First-principles data

We ran DFT (r2SCAN) on polar orthorhombic (space group No. 29, Pca2_1) HfO$_{2}$ containing Ta on 12.5% of cation sites and compensating cation-site vacancies on 3.12% of cation sites (unstressed, a single quasi-random Hf$_{27}$Ta$_{4}$O$_{64}$ supercell, uniform P reversal in which polar and spacer layers trade places) (remark: the same calculation in r2SCAN+rVV10 missed its lab check; real films switch at far lower fields) and found that its intrinsic coercive field from the maximum slope of the switching path, forward is 13.9 MV/cm and its ideal coercive field from the steepest point of the switching energy profile, backward is 24.0 MV/cm.
We ran r²SCAN+rVV10 on the etch step HBr(g) → Br (on 1 Ir) + H (on 1 O) (HBr splitting its H-Br bond, starting over Ir and O) on Ir(111), with a quarter layer of O in fcc hollows (2×2) (in-plane supercell area: 1.02 nm2) (remark: not checked against measurements; no saddle was found) and found that its forward activation energy, relative to the initial state (IS) is 0.00 eV.
When a single Cu adatom on monolayer MoS2 is calculated with rev-vdW-DF2 (remark: the same calculation in r2SCAN+rVV10 missed its lab check on metal adatoms), the E$_{ad}$, free-atom reference (negative for exothermic adsorption) is -1.400 eV.
We ran transition-state theory on r²SCAN+rVV10 on HCOOH adsorbed on a-Si$_{3}$N$_{4}$ with 4.3 NH$_{2}$/nm² and 4.3 NH/nm² (1.16 nm² periodic slab model) (remark: not checked against measurements; one patch of a glass that a learned potential made; the slab has a lower form) and found that its k$_{B}$ T² d ln k$_{des}$/dT for molecular desorption at 250 °C is 0.96 eV, its log10 of the prefactor of molecular desorption in s⁻¹ at 250 °C is 17.5, its log10 of the rate constant for non-dissociative desorption in s⁻¹ at 150 °C is 6.1, its log10 of the rate constant for non-dissociative desorption in s⁻¹ at 250 °C is 8.3, its log10 of the rate constant for non-dissociative desorption in s⁻¹ at 350 °C is 9.7 and its log10 of the rate constant for non-dissociative desorption in s⁻¹ at 450 °C is 10.8.
We ran r²SCAN+rVV10 on the band of the O-H stretch of OH bonded to Si (one mode per cell) at the reacting site after the step O-H* + SiMe3Cl → O-SiMe2Cl* + CH4 on α-cristobalite SiO$_{2}$(101) with a single-silanol density of 4.9 nm⁻² (slab model with a cell area of 1.6 nm²) (remark: such values missed their lab check in r2SCAN+rVV10; the product may have lower forms) and found that its harmonic wavenumber is 3780 cm^-1, its anharmonic wavenumber estimated from a Morse potential is 3590 cm^-1 and its harmonic band position after H → D exchange is 2753 cm^-1.
When an O atom (bonded to 1 In, 1 Ga and 1 Zn at 1.83 to 2.11 Å) in amorphous In-Ga-Zn-O (In:Ga:Zn = 2:1:2) (pristine structure from quench run 1) is calculated with DFT (r2SCAN) (remark: such values missed their lab check; a learned potential made the glass), the ¹⁷O NMR quadrupolar coupling parameter C_Q is 5.04 MHz and the EFG asymmetry parameter η is 0.49.
We ran transition-state theory on rev-vdW-DF2//r²SCAN+rVV10 on the reaction Ru(tmm)(CO)3 → Ru(tmm)(CO)2* + CO* (Ru(tmm)(CO)3 = tricarbonyl(trimethylenemethane)ruthenium) at a full inhibitor layer of diethyl sulfide (bound by Et2S → C4H9S* + ½ H2; 2.7 per nm²), less one molecule per cell, on clean Cu(111) surface (1.48 nm² supercell, gas pressure 10 Pa) (remark: not checked against measurements; the inhibitors move aside, over an unknown barrier; with estimated vibrations) and found that its Arrhenius activation energy of the reaction from the adsorbed state at 250 °C is 0.44 eV, its log10 of the rate constant from the adsorbed state in s⁻¹ at 250 °C is 8.8, its common logarithm of the rate coefficient for the reverse process (per second) at 250 °C is 6.3 and its log10(forward TOF / s⁻¹) at 250 °C, without the back reaction is -2.1.
We ran LAK ΔSCF on r²SCAN geometries on a Ga atom (neighbours O at 1.82, 1.85 and 1.87 Å; H at 1.59 Å; nearest metal Zn at 3.03 Å; 1.59 Å from the defect) at an O vacancy holding one H (charge -1; as H on metal; the missing O was bonded to 1 In, 1 Ga and 2 Zn; nearest metals In at 1.9 Å, Ga at 1.9 Å, Zn at 2.4 Å, Zn at 2.4 Å and Zn at 3.4 Å) in amorphous In-Ga-Zn-O (In:Ga:Zn = 2:1:3) (remark: not checked against measurements; a learned potential made the glass; it may ionize in a larger cell; metals trap two of the electrons, and in HSE06 such forms are almost never as stable as charge +1; without the cell's charged background, about 0.2 eV higher per unit of positive charge) and found that its Ga 2p core-level shift (CLS) from the mean Ga binding energy in the pristine film is 0.13 eV.
When HfCl4 adsorbed on a full inhibitor layer of butanethiol (bound by BuSH → C4H9* + S* + ½ H2; 2.7 per nm²), less one molecule per cell, on clean W(110) surface (1.48 nm² periodic slab model) is calculated with r²SCAN+rVV10, the nearest-neighbour distance from the molecule's Hf to surface W is 2.87 Å, the nearest-neighbour distance from the molecule's Cl to surface W is 2.55 Å, the height of the precursor Hf atom above the topmost heavy atom of the undisturbed layer is -1.8 Å and the Bader charge of the adsorbate is -0.57 e.
When the reaction Ti(N(CH3)2)(Cp)* → Ti(Cp)* + N(CH3)2* on Al-terminated Al3Ti(110) is calculated with harmonic transition-state theory on r²SCAN+rVV10//rev-vdW-DF2 (remark: the same calculation in rev-vdW-DF2 missed its lab check on barriers; the program warned about an electronic state), the log10 of the forward rate constant in s⁻¹ at 200 °C is 4.7, the log10 of the forward rate constant in s⁻¹ at 300 °C is 6.2, the log10 of the forward rate constant in s⁻¹ at 400 °C is 7.2 and the log10 of the backward rate constant in site⁻¹ s⁻¹ at 300 °C and unit coverages is 3.6.
When indium monophosphide (No. 216) (fully relaxed (111)[11$\bar{2}$] shear deformation) is calculated with DFT (r2SCAN), the elastic strain energy per atom at a shear strain of 21% is 75.4 meV/atom, the elastic strain energy per atom at a shear strain of 24.5% is 98.3 meV/atom, the elastic strain energy per atom at a shear strain of 28% is 123.0 meV/atom, the elastic strain energy per atom at a shear strain of 31.5% is 149.1 meV/atom, the elastic strain energy per atom at a shear strain of 35% is 176.3 meV/atom and the elastic strain energy per atom at a shear strain of 38.5% is 203.8 meV/atom.
We ran HSE06 on r²SCAN geometries on an O atom (bonded to 2 Ga and 1 Zn; 2.54 Å from the defect) at an O vacancy holding one H (charge -1; as H on metal; the missing O was bonded to 2 In and 2 Ga; nearest metals Ga at 1.8 Å, Ga at 2.2 Å, In at 2.3 Å, In at 2.3 Å and Ga at 3.4 Å) in amorphous In-Ga-Zn-O (In:Ga:Zn = 4:1:1) (remark: such values missed their lab check; a learned potential made the glass; the structure isn't a minimum in HSE06; it may ionize in a larger cell; metals trap two of the electrons, and in HSE06 such forms are almost never as stable as charge +1) and found that its ¹⁷O NMR quadrupolar coupling parameter C_Q is 3.70 MHz.
When the dissociation of adsorbed HfNCl into adsorbed HfN and Cl on Hf/N-terminated HfN(100) is calculated with rev-vdW-DF2 (remark: this method puts whole depositions too far uphill; the program warned about an electronic state), the ΔE of reaction with adsorbates at infinite separation is 0.38 eV.
We ran PBE0-D3(BJ) on r²SCAN+rVV10 geometries on the reaction Ti-O + HF → Ti-F + H-O of one molecule with one Ti-O bond in non-crystalline TiO$_{2}$ (one bond selected for low E$_{product}$, r = 1.79 Å, θ(Ti–O–Ti) = 138°, nearest neighbors of attacked Ti: 5 O, of leaving O: 2 Ti) (remark: a learned potential made the glass) and found that its calculated gamma-point energy gap of the simulation cell before exposure to the molecule is 4.97 eV and its calculated band gap E$_{g}$ of the simulation cell (Γ point, pre-reactive complex) is 5.00 eV.
We ran hybrid DFT (HSE06) on Ta on Zr's site in ZrO2 (Pca21) (remark: this method missed its lab check on levels) and found that its no-phonon line energy for hole trapping by the defect in charge state 0 is 4.70 eV, its lattice relaxation energy for hole capture by the 0 charge state is 0.94 eV, its average vibrational quantum for hole capture by a center of charge 0 is 78 meV, its lower-bound Huang-Rhys factor for capture of a hole by the defect with charge 0 is 12.0, its ΔE$_{b}$ (classical, nonradiative hole capture, q = 0) is 3.76 eV and its PL band maximum ħω_max for radiative capture of a VBM hole in charge state 0 is 3.76 eV.
We ran DFT (PBEsol) on Lu$_{3}$Cu$_{4}$Ge$_{4}$ (No. 71) (r²SCAN geometry, a < b < c setting) and found that its v$_{F}$ (Fermi-surface average) is 6.23 ×10⁵ m/s.